When Au2In3Sn in R3m is calculated with PBEsol, the formation energy per atom is -0.2 eV/atom.